Computed values

Task: estimate the r2SCAN+SOC result for a neutral Ir vacancy defect (Vac_Ir) (7-fold site) in Y3Ir7Ni2 (No. 12) (36-atom simulation cell, with respect to the elemental phases) (remark: doubtful: it includes the strain energy of another functional's geometry).
Answer: E_form 2.10 eV

Task: estimate the HSE result for a neutral O interstitial (O_i) in TaAs2 (No. 12) (arsenic-rich, 36 atoms/cell) (remark: doubtful: it includes the strain energy of another functional's geometry).
Answer: E_form -0.70 eV

Q: What does HSE give for a neutral Co vacancy defect (Vac_Co) in RuCo2PtAl4 (No. 166) (32-atom simulation cell, with respect to the elemental phases) (remark: doubtful: it includes the strain energy of another functional's geometry)?
A: The E_form is 0.62 eV.

Task: estimate the PET-MAD-S 1.6 (machine-learned potential) result for a neutral P-on-S antisite (next to 2 Cu and 2 Pt) in PtCuPS2 (Cmc21) (30-atom cell, from the pure elements).
Answer: E_form 0.77 eV